Within r2SCAN, KNaTa2O6 (R3) is found to have a net spin moment of 0.00 Bohr magnetons per atom.

Within r²SCAN+U, GaFeBaO4 (P321, No. 150) is found to have a net spin moment of 0.00 Bohr magnetons per atom.